Simulation summary

crystal; symmetry; system; method; result
SrSnS2; Pmm2; -; PW91; ΔHf -1.51 eV per atom
tetragonal potassium lanthanum titanium oxide (KLaTi₂O₆); I-42m, no. 121; under biaxial strain of +1.6% in the (001) plane, other dimensions fixed; PET-OMat-S (machine-learned potential); "strain energy 7.259 meV/atom; half-trace of the in-plane stress tensor (compression negative) 5.746 GPa"